Simulation summary

amorphous Si3N4 with 4.3 NH2 and 4.3 NH per nm², reaction [C5H7O2]* + Ru(PhEt)(Et-chd) → [C5H7O2]Ru(PhEt)* + Et-chd (Ru(PhEt)(Et-chd) = (1-ethyl-1,4-cyclohexadiene)(ethylbenzene)ruthenium) at a full inhibitor layer of acetylacetone (enol) (bound by Hacac + NH2* → C5H7O2* + NH3; 3.4 per nm²), 1.16 nm² cell, gas at 10 Pa
functional: transition-state theory on optB88-vdW//r2SCAN+rVV10
remark: not checked against measurements; crowded by its periodic images; from a constrained structure, not a true saddle; its edge-sharing tetrahedra may be unusually reactive; one patch of a glass that a learned potential made; the products lie above the transition state; the slab has a lower form; with estimated vibrations
log10 of the net rate per site in s⁻¹, ignoring competing reactions (150 °C): -23.0
log10 of the net rate per site in s⁻¹, ignoring competing reactions (250 °C): -18.6
log10 of the net rate per site in s⁻¹, ignoring competing reactions (350 °C): -15.6

amorphous SiO<sub>2</sub> with 4.1 OH/nm², reaction O-[C5H13O2Si]* + RuCp2 → O-Ru(C5H5)* + [C5H13O2Si]C5H5 (RuCp2 = bis(cyclopentadienyl)ruthenium) at a full inhibitor layer of trimethoxy(propyl)silane (bound by Si(nPr)(OMe)3 + H* → SiC5H13O2* + CH4O; 2.8 per nm²), at a gas pressure of 10 Pa, in a 1.45 nm² simulation cell
functional: transition-state theory on rev-vdW-DF2//r2SCAN+rVV10
remark: not checked against measurements; from a constrained structure, not a true saddle; one patch of a glass that a learned potential made; the final products' energy is unknown; the slab has a lower form; with estimated vibrations
log10 of the net rate per site in s⁻¹, ignoring competing reactions (150 °C): -58.6
log10 of the net rate per site in s⁻¹, ignoring competing reactions (250 °C): -47.5
log10 of the net rate per site in s⁻¹, ignoring competing reactions (350 °C): -40.0

amorphous Al<sub>2</sub>O<sub>3</sub> with 7.2 OH/nm², reaction O-H* + HfCl4 → O-HfCl3* + HCl at a full inhibitor layer of (dimethylamino)trimethylsilane (bound by SiMe3(NMe2) + H* → SiC3H9* + C2H7N; 2.7 per nm²), at a gas pressure of 10 Pa, in a 1.11 nm² simulation cell
functional: transition-state theory on HSE06-D3(BJ)//r2SCAN+rVV10
remark: not checked against measurements; one patch of a glass that a learned potential made; the slab has a lower form; with estimated vibrations
log10 of the net rate per site in s⁻¹, ignoring competing reactions (150 °C): 0.6
log10 of the net rate per site in s⁻¹, ignoring competing reactions (250 °C): 0.2
log10 of the net rate per site in s⁻¹, ignoring competing reactions (350 °C): -0.1

clean (0001) surface of ruthenium, reaction Hf(NMe2)4 → C8H23HfN4* + H* (by C-H scission; Hf(NMe2)4 = tetrakis(dimethylamido)hafnium) at a full inhibitor layer of trimethylamine (bound by NMe3 → C3H8N* + ½ H2; 3.2 per nm²), less one molecule per cell,, at a gas pressure of 10 Pa, in a 1.57 nm² simulation cell
functional: transition-state theory on r2SCAN+rVV10
remark: not checked against measurements; assumes that the H is carried off; with estimated vibrations
log10 of the net rate per site in s⁻¹, ignoring competing reactions (150 °C): -1.3
log10 of the net rate per site in s⁻¹, ignoring competing reactions (250 °C): -2.4
log10 of the net rate per site in s⁻¹, ignoring competing reactions (350 °C): -3.0

clean (110) surface of tungsten, reaction [C5H4N]* + HfCp(NMe2)3 → NMe2* + [C5H4N]Hf(C5H5)(NMe2)2* (HfCp(NMe2)3 = (cyclopentadienyl)tris(dimethylamido)hafnium) at a full inhibitor layer of pyridine (bound by pyridine → C5H4N* + ½ H2; 4.7 per nm²), less one molecule per cell,, at a gas pressure of 10 Pa, in a 1.48 nm² simulation cell
functional: transition-state theory on optB88-vdW//r2SCAN+rVV10
remark: not checked against measurements; a structure isn't fully relaxed; from a constrained structure, not a true saddle; the final products' energy is unknown; with estimated vibrations
log10 of the net rate per site in s⁻¹, ignoring competing reactions (150 °C): -31.9
log10 of the net rate per site in s⁻¹, ignoring competing reactions (250 °C): -27.2
log10 of the net rate per site in s⁻¹, ignoring competing reactions (350 °C): -23.9